With r2SCAN+D3(BJ), we obtain for AsSe2 (R-3m) a heat of formation of 0.0 eV per atom. Calculations on Au₅InF₈ (gold indium fluoride) (No. 166) with r2SCAN meta-GGA yield a heat of formation of -1.0 eV per atom.